Simulation summary

Task: estimate the optB88-vdW//rev-vdW-DF2 result for the reaction SiH2Br* → SiH2* + Br* on Si-terminated Mo3Si(110) (remark: the same calculation in rev-vdW-DF2 missed its lab check).
Answer: barrier height from the adsorbed reactant to the transition state 0.05 eV

Task: estimate the PBE0-D4//rev-vdW-DF2 result for solid Ga2(C8H18As)2(Et)4 (C8H18As has SMILES CC(C)(C)[As-]C(C)(C)C) (molecular solid, space group: P2/c, formula units per primitive cell: 2, packing: hypothetical, from the In analog) (remark: the same calculation in rev-vdW-DF2 missed its lab check on differences between like compounds; melting and decomposition are ignored; this method overstates metal-organics' vapor pressures, on average over tenfold).
Answer: log10 vapour pressure (Pa) at 25 °C -3.1, log10 vapour pressure (Pa) at 150 °C 3.2, log10 vapour pressure (Pa) at 200 °C 4.8, log10 vapour pressure (Pa) at 250 °C 6.0 and subl. temp. (VP = 1 mmHg) 395 K

Q: What does r2SCAN+rVV10 give for a loss peak (mostly the antisymmetric N-H stretch of weakly hydrogen-bonded NH2 bonded to Si) in the infrared difference spectrum (after less before, reacting groups only, field normal to the surface, 20 cm-1 line width) of the step N-H* + SiMe3Cl → N-SiMe3* + HCl on β-Si$_{3}$N$_{4}$(0001) with 6.0 NH$_{2}$/nm² and 6.0 NH/nm² (1.5 nm² per periodic cell) (remark: such values missed their lab check in r2SCAN+rVV10; the product may have lower forms)?
A: The harmonic frequency is 3598 cm-1.

Q: What does DFT-PBEsol give for the Ruddlesden–Popper (RP) compound Sr$_{2}$HfO$_{4}$ ((001) film under -2% biaxial strain, Pbca, axes of the ideal Ruddlesden-Popper cell with a ≤ b) (remark: not checked against measurements)?
A: The lattice constant a is 4.029 Å, the b is 4.029 Å, the unit cell parameter c is 12.835 Å, the formula-unit volume is 104.16 Å3 and the mean bridging-anion bond angle between neighbouring octahedra is 156.7 °.

Q: What does r2SCAN with semicore states give for an In atom (bonded to 5 O at 2.03 to 2.26 Å) in amorphous In-Ga-Zn-O (In:Ga:Zn = 5:1:6) (quenched sample no. 3, free of defects) (remark: such values missed their lab check, which had only other elements; a learned potential made the glass)?
A: The ¹¹⁵In C_Q is 307 MHz.

Q: What does r2SCAN+rVV10 give for CHF$_{3}$ adsorbed on silicon (100)-(2×1) with one NH$_{2}$ and one H on every dimer, the NH$_{2}$ groups lined up on the same side of the row (molecular adsorption, coverage 0.85 nm⁻²)?
A: The closest nonbonded contact between adsorbate F and surface H is 2.31 Å, the largest adsorption-induced change in C-F bond length is 0.013 Å and the largest adsorption-induced change in C-H bond length is 0.000 Å.

Q: What does PBE0-D3(BJ) on r2SCAN+rVV10 geometries give for the reaction Si-Si + NH3 → Si-NH2 + H-Si of one molecule with one Si-Si bond in hydrogenated amorphous silicon (a-Si:H) containing 10% hydrogen (H$_{12}$Si$_{108}$ supercell) (at one 2.48 Å bond picked for a low transition state, with the attacked Si bonded to 1 H and 3 Si, and the leaving Si to 4 Si at angles of 101°, 118° and 126° to the bond) (remark: barely checked against measurements; a learned potential made the glass; some cells of the glass have a lower form; probably about 0.2 eV too low, to judge by coupled cluster on molecules; the highest of 2 saddles)?
A: The transition-state energy relative to the gas-phase molecule and pristine glass is 0.23 eV.

Q: What does B2GP-PLYP-D3(BJ)//ωB97X-D3(BJ) give for the gas-phase ion-pair formation e⁻ + In(OEt) → In⁺ + OEt⁻ + e⁻ (remark: not checked against measurements)?
A: The thermochemical threshold E$_{th}$(0 K) is 7.61 eV.

Task: estimate the r2SCAN+rVV10//rev-vdW-DF2 result for the decomposition of adsorbed cyclo[CH$_{2}$CH$_{2}$CH$_{2}$CH$_{2}$CHCH] to adsorbed cyclo[CH$_{2}$CH$_{2}$CH$_{2}$CHCHCH] and adsorbed H on Si-terminated tetragonal MoSi$_{2}$(112) (remark: the same calculation in rev-vdW-DF2 missed its lab check).
Answer: barrier height from the adsorbed reactant to the transition state 0.92 eV and transition-state energy referenced to the vapour-phase reactant -0.53 eV

Task: estimate the DFT-HSE06 result for Mn on La's site in hexagonal La2O3 (P-3m1) (net spin 2 μB at charge +2 and 3 μB at charge +1) (remark: one charge is never the lowest (negative U); the carrier changes its orbital on the way; the host also self-traps holes; such barriers missed their lab check, and real ones can be far lower).
Answer: ΔE$_{b}$ for h⁺ capture (Marcus), initial charge state +1 0.00 eV

Q: What does r2SCAN+rVV10 give for HfCl4 adsorbed on a full inhibitor layer of butanethiol (bound by BuSH → C4H9S* + ½ H2; 5.7 per nm²), less one molecule per cell, on bare ruthenium(0001) (in-plane cell area 1.57 nm²) (remark: not checked against measurements)?
A: The molecular ΔE$_{ads}$ (negative for binding) is -0.43 eV.

Task: estimate the transition-state theory on r2SCAN+rVV10 result for the reaction O-H* + Hf(MeCp)2Me(OMe) → O-Hf(MeCp)2Me* + MeOH (Hf(MeCp)2Me(OMe) = methoxo(methyl)bis(methylcyclopentadienyl)hafnium) at a full inhibitor layer of aniline (bound by aniline + OH* → C6H6N* + H2O; 4.2 per nm²), less one molecule per cell, on amorphous HfO$_{2}$ surface with an OH density of 6.7 nm⁻² (10 Pa gas pressure, 1.19 nm² cell) (remark: not checked against measurements; a surface atom is drawn up, over an unknown barrier; one patch of a glass that a learned potential made; with estimated vibrations).
Answer: Arrhenius activation energy for product desorption into the gas phase at 250 °C 0.33 eV, log10(ν$_{des}$ / s⁻¹) of the gaseous product at 250 °C 15.7 and log10 of the desorption rate constant of the gaseous product in s⁻¹ at 250 °C 12.5

Task: estimate the ωB97M-V//ωB97X-D3(BJ) result for the gas-phase dissociative electron attachment e⁻ + HfBr → Hf + Br⁻ (remark: not checked against measurements; an atom's spin-orbit lowering may be too small).
Answer: thermochemical threshold E$_{th}$(0 K) 1.03 eV

Task: estimate the r2SCAN+rVV10 result for zinc-blende-type AlN alloyed with Si, with cation-site fractions of 18.8% Si and 6.25% compensating vacancies (zero pressure, one Al$_{36}$Si$_{9}$N$_{48}$ SQS) (remark: not checked against measurements).
Answer: energy relative to the wurtzite phase 64.0 meV per formula unit

Q: What does DFT-r2SCAN give for Ru replacing Al (Ru$_{\mathrm{Al}}$) in sapphire (aluminium oxide) (total spin moment of 3 μB in the +2 charge state and 2 μB in the +1 charge state)?
A: The mass-weighted displacement ΔQ between charge states +2 and +1 is 0.88 amu^½ Å and the max. atomic displacement, +2/+1 is 0.08 Å.

Q: What does rev-vdW-DF2//r2SCAN+rVV10 give for aniline adsorbed on W(110) with a (2×1) array of threefold-coordinated O adatoms at a coverage of 0.5 ML (in-plane cell area 1.13 nm²) (remark: not checked against measurements)?
A: The molecular ΔE$_{ads}$ (negative for binding) is -1.18 eV.